With r2SCAN+rVV10//rev-vdW-DF2, we obtain for the reaction CH3C(C)CC(CH)CH2* + O* → CH2C(C)CC(CH)CH2* + OH* on Ru(10-15) (remark: not checked against measurements) an energy change of the surface reaction, each species adsorbed on its own of -0.06 eV.

With RPBE//rev-vdW-DF2, we obtain for the reaction CH3C(CH2)CH3* + O* → CH3C(CH2)CH2* + OH* on Mo(110) (remark: not checked against measurements) an energy change of the surface reaction, each species adsorbed on its own of 0.36 eV.